Formula & Case & Theory & Remark & Harmonic Gibbs free energy of adsorption at 10 Pa and 200 °C [eV] & Harmonic Gibbs free energy of adsorption at 10 Pa and 300 °C [eV] & Harmonic Gibbs free energy of adsorption at 10 Pa and 400 °C [eV] \\
\hline
Ir(211) with adsorbed BH2OC(CF3)(CHC(CF3)(O)) & - & rev-vdW-DF2 & this method missed its lab check on binding energies; a bond is so stretched that an adsorbate may be little more than its pieces; some starts fell apart, so it may be short-lived & -1.41 & -1.12 & -0.84 \\
ring fragment cyclo[CH2CH2CH2CH2CH2] adsorbed on the Si-terminated CoSi2(111) facet & - & optB88-vdW//rev-vdW-DF2 & the same calculation in rev-vdW-DF2 missed its lab check on binding energies & 0.65 & 0.88 & 1.10 \\
Al(dmap)I2 adsorbed on Al-terminated θ-CuAl2(001) & dmap: 1-dimethylamino-2-propoxide & optB88-vdW//rev-vdW-DF2 & the same calculation in rev-vdW-DF2 missed its lab check on binding energies; some starts fell apart, so it may be short-lived & -0.81 & -0.52 & -0.23 \\
SiH2Cl2/TiSi2(021) adsorption system (C49 phase, Si outermost layer, axes ordered a < c < b) & - & rev-vdW-DF2 & this method missed its lab check on binding energies; some starts fell apart, so it may be short-lived & 0.83 & 1.05 & 1.28 \\